## alpha-alumina, complex of carbon replacing oxygen and nitrogen replacing oxygen (C_O–N_O), charge +2, spin 1/2, about C1 symmetry, nucleus: Al with 5 O at 1.86 to 2.00 Å and 1 N at 1.96 Å, 2.86 Å from the atom with the most spin
DD-PBE0 on HSE06 geometries results
remark: the isotropic part lacks core polarization
²⁷Al Fermi contact coupling A_iso: 28.3 MHz
axial hyperfine coupling constant b of ²⁷Al with A∥ = a + 2b: 2.33 MHz

## wurtzite AlN (P63mc), C on N's site next to a vacancy of Al, charge -1, spin 1/2, about Cs symmetry, nucleus: Al with 3 N at 1.87 to 1.92 Å and 1 C at 1.94 Å, 3.12 Å from the atom with the most spin
PBEsol on HSE06 geometries results
remark: this charge is never the stable one; the isotropic part lacks core polarization
²⁷Al Fermi contact coupling A_iso: 5.76 MHz
axial hyperfine coupling constant b of ²⁷Al with A∥ = a + 2b: -0.66 MHz